First-principles data

According to HSE06, Al on the Zn site (Al_Zn) in zinc antimonide ZnSb2 (No. 96) (1 in 8) (remark: doubtful) has a theoretical width of the largest electronic gap close to EF of 0.860 eV.
According to HSE06, ordered In0.25Ga0.75As0.25P0.25Sb0.5 (No. 24) has an E_f of -0.30 eV per atom.
According to mBEEF, silver aluminum sulfide (010) (No. 33) (3.9 Å film) (remark: doubtful: it includes the strain energy of another functional's geometry) has a surface energy σ of 0.39 J/m^2.
According to r2SCAN, a neutral Ag-on-Al antisite (Ag_Al) in Ag5Al intermetallic (No. 123) (24-atom cell, Ag-rich) has a ΔEf of 0.04 eV.
At the r2SCAN level, a (110) slab of Sr3NiAg intermetallic (No. 12) (12.0 Å film) shows an E_vac − EF of 2.60 eV.
According to HISS, ordered Zr0.5Ti0.5TaSnTe6 (No. 1) (remark: doubtful: it includes the strain energy of another functional's geometry) has an alloy formation enthalpy from the Cm parent compounds ZrTaSnTe6 and TiTaSnTe6 of 1.833 meV per atom.
According to HISS, the (11-20) surface of Pb4CdS3Se2 (R3m) (8.3 Å film) has an electron affinity (EA) of 3.07 eV.
According to PBEsol+DMFT, RhPS (No. 198) has a theoretical energy band gap of 1.80 eV.